Computed values

When CHCCHCHCCH(ads) → CHCCHCHCC(ads) + H(ads) on the Ru(10$\bar{1}$1) surface is calculated with rev-vdW-DF2 (remark: not checked against measurements), the surface reaction energy ΔE, each adsorbate in its own cell is -0.30 eV.

We ran optB88-vdW//rev-vdW-DF2 on surface decomposition of SiBrI* to SiBr* + I* on the Si termination of tetragonal-phase WSi$_{2}$(112) (remark: not checked against measurements) and found that its surface reaction energy ΔE, each adsorbate in its own cell is -0.29 eV.

We ran rev-vdW-DF2 on r2SCAN+rVV10 geometries on the reaction Si-O + NH3 → Si-NH2 + H-O of one molecule with one Si-O bond in phosphosilicate glass with one P to eight Si (modelled as Si32P4O74) (at one 1.6 Å bond picked as typical, with the attacked Si bonded to 4 O, and the leaving O to 2 Si at an angle of 161° to the bond) (remark: the same calculation in r2SCAN+rVV10 missed its lab check on reaction energies; the glass is a bond-switching model; other bonds change too; the attacked bond doesn't fully break) and found that its ΔE$_{r}$ with respect to the isolated gas molecule and the empty glass host (exothermic if < 0) is 0.67 eV.

When the elementary step CH$_{3}$C(CH)OH* → CH$_{3}$C(CH)O* + H* at the Ni/Si-terminated (111) surface of NiSi is calculated with optB88-vdW//rev-vdW-DF2 (remark: not checked against measurements), the surface reaction energy ΔE, each adsorbate in its own cell is -1.26 eV.

When the reaction Ir(acac)(CO)2* → Ir(CH3C(O)CC(CH3)O)(CO)2* + H* on Ir(111) precovered with 5.0 O per nm² (1.61 nm² cell, acac: acetylacetonate) is calculated with rev-vdW-DF2 (remark: this method puts whole depositions too far uphill), the surface reaction energy ΔE, each adsorbate in its own cell is -0.14 eV.

When the reaction [C5H5N]* + Mo(CO)6 → [C5H5N]Mo(CO)5* + CO at a full inhibitor layer of pyridine (bound by pyridine → pyridine*; 0.9 per nm²) on amorphous Al2O3 with 7.2 OH per nm² (1.11 nm² cell) is calculated with ωB97M-V//r2SCAN+rVV10 (remark: not checked against measurements; a product has no bond to the surface, and might desorb; one patch of a glass that a learned potential made; other bonds change too; the slab has a lower form), the reaction energy from the separated reactants to the adsorbed products is 0.39 eV and the reaction energy from the separated reactants to the separated products is 0.68 eV.

We ran RPBE//rev-vdW-DF2 on SiH$_{2}$I$_{2}$(ads) → SiHI$_{2}$(ads) + H(ads) on CoSi$_{2}$(111) (Si termination, Si precoverage 16.1 nm⁻²) (1.12 nm² cell) (remark: not checked against measurements) and found that its surface reaction energy ΔE, each adsorbate in its own cell is -0.76 eV.

We ran rev-vdW-DF2 on r2SCAN+rVV10 geometries on the reaction P-O + H2 → P-H + H-O of one molecule with one P-O bond in borophosphosilicate glass with three B and two P to 14 Si (modelled as Si28B6P4O75) (at one 1.57 Å bond picked for a low product, with the attacked P bonded to 4 O, and the leaving O to 1 P and 1 Si at an angle of 163° to the bond) (remark: the same calculation in r2SCAN+rVV10 missed its lab check on reaction energies; the glass is a bond-switching model) and found that its ΔE$_{r}$ with respect to the isolated gas molecule and the empty glass host (exothermic if < 0) is -0.14 eV.

We ran rev-vdW-DF2 on the CH$_{2}$CN* → CH$_{2}$* + CN* step on the Ni-terminated (100) facet of δ-Ni$_{2}$Si, indexed with b < a < c (remark: not checked against measurements) and found that its surface reaction energy ΔE, each adsorbate in its own cell is 0.38 eV.

We ran RPBE//r2SCAN+rVV10 on the etch step (*N)2(*NH)SiBr + HF(g) → (*N)2SiBrF···*NH2 (HF adding across the Si-N back bond (to *NH)) on (0001)-oriented β-Si$_{3}$N$_{4}$ covered by NH$_{2}$ and NH species at respective areal densities of 6.0 and 6.0 per nm² (1.50 nm² cell) (remark: not checked against measurements; other bonds change too; the product isn't quite the equation's) and found that its energy change on forming the product from the separated reactants is -0.59 eV.

We ran HSE06-D3(BJ)//r2SCAN+rVV10 on the reaction MoF6 → MoF5* + F* at a full inhibitor layer of butylphosphonic acid (bound by BuPO3H2 + OH* → PC4H10O3* + H2O; 3.4 per nm²) on amorphous SiO$_{2}$ with 4.1 OH/nm² (1.45 nm² cell) (remark: not checked against measurements; one patch of a glass that a learned potential made; the slab has a lower form) and found that its reaction energy from the separated reactants to the adsorbed products is 0.28 eV.

We ran optB88-vdW//rev-vdW-DF2 on the reaction Mo((CH3)3CNH)(NH2)* → Mo((CH3)3CN)(NH2)* + H* on Mo/N-terminated β-Mo2N(001) (remark: this method puts whole depositions too far uphill; the program warned about an electronic state) and found that its surface reaction energy ΔE, each adsorbate in its own cell is -0.40 eV.

When the reaction Pt(MeCp)(CH3)2* → Pt(CH3)2* + (MeCp)* on Pt(111) is calculated with r2SCAN+rVV10//rev-vdW-DF2 (remark: this method puts whole depositions too far uphill), the surface reaction energy ΔE, each adsorbate in its own cell is -0.40 eV.

When the reaction Ru(acac)3* → Ru(acac)2* + acac* on Ru/Si-terminated CsCl-type RuSi(110) (acac: acetylacetonate) is calculated with optB88-vdW//rev-vdW-DF2 (remark: this method puts whole depositions too far uphill), the surface reaction energy ΔE, each adsorbate in its own cell is -1.39 eV.

We ran r2SCAN+rVV10 on the reaction BH2* → BH* + H* (decomposition of an adsorbed fragment; the group's H moves to a surface Si atom that is three or more bonds from its site, and its B atom bonds to a surface Si atom that is two bonds from its site) at the two atoms of one dimer (Si-BH2 and Si-H) on otherwise clean Si(001)-2×1 with an in-plane strain of −3.0% (2.22 nm² cell) (remark: not checked against measurements; a state with two lone dangling bonds may have a lower, spin-polarized form; the surface rearranged as it relaxed) and found that its reaction energy ΔE is -0.48 eV.

When the reaction TiCpCl2* → TiCpCl* + Cl* on Al-terminated γ-TiAl(110) is calculated with r2SCAN+rVV10//rev-vdW-DF2 (remark: this method puts whole depositions too far uphill; the energy of spin polarization is rev-vdW-DF2's; the slab's lower magnetic state isn't used), the surface reaction energy ΔE, each adsorbate in its own cell is 0.21 eV.

We ran rev-vdW-DF2//r2SCAN+rVV10 on the reaction OH* + PhCOOH → C7H5O2* + H2O (PhCOOH = benzoic acid) on amorphous HfO$_{2}$ with 6.7 OH/nm² (1.19 nm² cell) (remark: not checked against measurements; one patch of a glass that a learned potential made; other bonds change too) and found that its reaction energy from the separated reactants to the separated products is 0.20 eV and its E$_{des}$ of the gaseous product is 1.60 eV.

When the reaction Ta(NH2)Br3* → Ta(HBr)(NH)Br2* on N-terminated ε-TaN(10-11) is calculated with rev-vdW-DF2 (remark: this method puts whole depositions too far uphill), the surface reaction energy ΔE, each adsorbate in its own cell is 1.26 eV.

When the reaction Hf(NMe2)4 → Hf(NMe2)3* + NMe2* (Hf(NMe2)4 = tetrakis(dimethylamido)hafnium) at a full inhibitor layer of benzaldehyde (bound by benzaldehyde → C7H5O* + ½ H2; 2.0 per nm²) on bare (110) face of tungsten (1.48 nm² cell) is calculated with rev-vdW-DF2//r2SCAN+rVV10 (remark: not checked against measurements; the inhibitors move aside, over an unknown barrier), the reaction energy from the separated reactants to the adsorbed products is -1.39 eV.

When the reaction SiH3CH3* → CH3* + SiH3* on Cu(111) is calculated with r2SCAN+rVV10//rev-vdW-DF2 (remark: not checked against measurements), the surface reaction energy ΔE, each adsorbate in its own cell is 0.34 eV.

We ran ωB97M-V//r2SCAN+rVV10 on the reaction O-H* + SiH2Cl2 → O-SiH2Cl* + HCl (first ligand exchange) on hydroxylated wurtzite ZnO(0001), with 5.6 bridging OH per nm² (1.08 nm² cell) (remark: not checked against measurements; the polar slab has an unscreened field) and found that its E$_{rxn}$ at the most stable site found (separated products vs. separated reactants) is -0.83 eV.

When the decomposition of CH$_{2}$N* into HCN* and H* over the Mo/Si-terminated (110) facet of MoSi$_{2}$ in its tetragonal phase is calculated with rev-vdW-DF2 (remark: not checked against measurements), the surface reaction energy ΔE, each adsorbate in its own cell is 0.31 eV.

We ran HSE06-D3(BJ)//r2SCAN+rVV10 on the reaction Cl* + H* → HCl(g) (recombinative desorption) at neighbouring atoms of two dimers in one row (Si-Cl and Si-H) on otherwise pristine Si(001)-2×1 surface except for one C atom located just underneath the site (2.36 nm² cell) (remark: not checked against measurements; a bare dimer is flat rather than buckled in some state; a state with two lone dangling bonds may have a lower, spin-polarized form) and found that its E$_{rxn}$ to fully separated products is 3.12 eV, its ΔE$_{r}$ to the adsorbed product state, prior to desorption is 2.75 eV and its desorption energy of the gas-phase product is 0.36 eV.

We ran optB88-vdW//rev-vdW-DF2 on dissociation of adsorbed SiBrCl$_{3}$ into SiCl$_{3}$* and Br* on Si-terminated C54 TiSi$_{2}$(111) (remark: not checked against measurements) and found that its surface reaction energy ΔE, each adsorbate in its own cell is -0.83 eV.

We ran r2SCAN+rVV10 on the reaction SiMe2(NMe2)2 → SiMe2(NMe2)* + NMe2* (SiMe2(NMe2)2 = bis(dimethylamino)dimethylsilane) on amorphous Ta$_{2}$O$_{5}$ with 4.7 OH/nm² (1.27 nm² cell) (remark: not checked against measurements; one patch of a glass that a learned potential made; the slab has a lower form) and found that its reaction energy from the separated reactants to the adsorbed products is -1.53 eV.

When CH$_{3}$CH$_{2}$OH(ads) → CH$_{2}$CH$_{2}$OH(ads) + H(ads) on the Co(0001) surface is calculated with optB88-vdW//rev-vdW-DF2 (remark: not checked against measurements), the surface reaction energy ΔE, each adsorbate in its own cell is 0.24 eV.

When the reaction Ru(tmm)(CO)3 → C7H5O3Ru* + H* (by C-H scission; Ru(tmm)(CO)3 = tricarbonyl(trimethylenemethane)ruthenium) at a full inhibitor layer of (dimethylamino)trimethylsilane (bound by SiMe3(NMe2) → SiC5H14N* + ½ H2; 2.0 per nm²) on bare (110) face of molybdenum (1.54 nm² cell) is calculated with optB88-vdW//r2SCAN+rVV10 (remark: not checked against measurements), the reaction energy from the separated reactants to the adsorbed products is -1.18 eV.

We ran rev-vdW-DF2 on the reaction TiCp(NH)Cl2* → Ti(HCl)CpNCl* on N/Ti-terminated TiN(100) (remark: this method puts whole depositions too far uphill) and found that its surface reaction energy ΔE, each adsorbate in its own cell is 2.73 eV.

We ran rev-vdW-DF2 on the reaction H2O* → OH* + H* on Si-terminated PtSi(011) (axes b < a < c) (remark: not checked against measurements) and found that its surface reaction energy ΔE, each adsorbate in its own cell is -1.58 eV.

We ran optB88-vdW//rev-vdW-DF2 on the elementary step RhCl(PF₃)₂* + H* → Rh(PF₃)₂* + HCl* on Al/Rh-terminated RhAl(110) (remark: this method puts whole depositions too far uphill) and found that its surface reaction energy ΔE, each adsorbate in its own cell is 0.59 eV.

We ran optB88-vdW//rev-vdW-DF2 on CH$_{2}$CCH dissociation into CH$_{2}$ and CHC on the Si-terminated (011) surface of IrSi (lattice axes b < a < c) (remark: not checked against measurements) and found that its surface reaction energy ΔE, each adsorbate in its own cell is 0.43 eV.

We ran rev-vdW-DF2 on r2SCAN+rVV10 geometries on the reaction Si-N + H2 → Si-H + H-N of one molecule with one Si-N bond in a-Si$_{2}$N$_{2}$O (at one 1.77 Å bond picked for a low transition state, with the attacked Si bonded to 4 N, and the leaving N to 3 Si at angles of 120° and 132° to the bond) (remark: the same calculation in r2SCAN+rVV10 missed its lab check on reaction energies; a learned potential made the glass) and found that its ΔE$_{r}$ with respect to the isolated gas molecule and the empty glass host (exothermic if < 0) is 0.52 eV.